With DFT-r2SCAN, we obtain for a Zn atom (bonded to 4 O at 1.91 to 2.08 Å) in non-crystalline Ga-Zn oxide of metal composition Ga:Zn = 1:2 (melt-quench model no. 6, without defects) (remark: such values missed their lab check; a learned potential made the glass) a nuclear quadrupole coupling constant C_Q of ⁶⁷Zn of 22.5 MHz and an asymmetry η_Q of the quadrupole coupling tensor of 0.82.
With DFT-r2SCAN, we obtain for one impact of a neutral 25 eV Ar atom on SiO2 (α-cristobalite) (101) with 2.4 (CH3)3SiO– and 2.4 OH per nm² (incident along the normal, on a line that passes 1.79 Å from H 0.4 Å above the top and 1.19 Å from H 0.1 Å below the top, slab at 0 K) (remark: not checked against measurements; a longer run might end differently; one trajectory, not a mean) a total-energy difference, final state (relaxed slab, departed species at rest) minus initial state (undisturbed slab, free projectile) of 0.28 eV.